Computed values

CuSiPS (R3m) by HSE06 => minimum vertical separation between the two lowest conduction bands near the CBM (HSE06, up to 5 eV) 0.78 eV, limited conduction-band DOS effective mass from HSE06 1.40 m_e
ZnInPS (R3m) by HSE06 => minimum vertical separation between the two lowest conduction bands near the CBM (HSE06, up to 5 eV) 1.21 eV
Ag$_3$Ge$_5$P$_6$ (I$\bar{4}$3m), carriers: electrons by HSE06 => minimum vertical separation between the two lowest conduction bands near the CBM (HSE06, up to 5 eV) 0.36 eV
Ba2Ge2Te5 (Pna21) by HSE06 => minimum vertical separation between the two lowest conduction bands near the CBM (HSE06, up to 5 eV) 0.01 eV
InSiPS (Pmn21) by HSE06 => minimum vertical separation between the two lowest conduction bands near the CBM (HSE06, up to 5 eV) 0.38 eV, limited conduction-band DOS effective mass from HSE06 0.54 m_e
ordered MgSe$_{0.75}$S$_{0.25}$ (R3m) by HSE06 => minimum vertical separation between the two lowest conduction bands near the CBM (HSE06, up to 5 eV) 0.69 eV, limited conduction-band DOS effective mass from HSE06 1.55 m_e
LuCuZnTe$_3$ (R3m) by HSE06 => minimum vertical separation between the two lowest conduction bands near the CBM (HSE06, up to 5 eV) 1.40 eV, limited conduction-band DOS effective mass from HSE06 1.49 m_e